Formula	Symmetry	Case	Functional	Result
MgCdMn4S2Se4	P1	at the lattice parameters of MgCdZn4S2Se4	HSE06	highest spin magnetic moment among all atomic sites 4.422 Bohr magnetons
Rh-Co-Ni-Al compound Rh4CoNiAl6	C2/m	-	SOGGA11	E_f -0.9 eV atom⁻¹